With PBE, we obtain for AlB$_{2}$ (space group P6/mmm) a density of states within about 0.4 eV of the Fermi energy of 0.127 states/eV per atom.

Calculations on F substituting for O (next to 2 Hf) in PbSrHfTiO6 (space group Pmm2) (8.33% F) with PBEsol yield a lattice constant a of 5.622 Å, a unit-cell edge length b of 5.712 Å and a relative change in volume per atom of 2.006 %.